DFT results

compound; space group; theory; formation enthalpy [eV per atom]
rhombohedral La3Ni2Ga7; R-3m; r2SCAN; -0.60
tetragonal K2Na4Co2O5; P4_2/mnm; r²SCAN+U; -1.41
Pd3Bi2As2; P21/c; r2SCAN; -0.23
LiAgSiF6; P-31c; r2SCAN; -2.92
tetragonal SrRh2SnSb; P4/nmm; r2SCAN; -0.71
tetragonal YSc4Ga5; P4/mmm; r2SCAN; -0.63
tetragonal Lu5Sn3O; I4/mcm; r2SCAN; -1.32
hexagonal Ba5As3H; P6_3/mcm; r²SCAN+rVV10; -1.27
cubic Ti6InGa; Pm-3; r2SCAN; -0.24
double perovskite Sr2CrSbO6; I4/m; r²SCAN+U; -2.62
monoclinic FeHCl4; P2_1/m; r²SCAN+U+rVV10; -0.81
tetragonal Sc5RhGa4; P4/mmm; r2SCAN; -0.72
monoclinic Na4BeCl6; Cc; r²SCAN+rVV10; -1.98
monoclinic Ce2EuSi2S8; Cc; r2SCAN; -1.73
trigonal RbCu2RhCl8; P-3; r²SCAN+rVV10; -1.04
cubic Na2SiH6; Fm-3m; r2SCAN; -0.14
orthorhombic Pd13In3; Amm2; r2SCAN; -0.35
orthorhombic La3Ga8; Immm; r2SCAN; -0.73
monoclinic Mo2Rh5Pt5; C2/m; r2SCAN; -0.25
YBi3Mo2O12; C2/c; r2SCAN; -2.12
GdCu; Pm-3m; r2SCAN; -0.17
monoclinic Sr2Ir2Ge; C2/c; r2SCAN; -0.56
orthorhombic SrNiF4; Cmcm; r²SCAN+U; -3.23
triclinic K2Np3O8(SeO3)2; P-1; r2SCAN; -2.35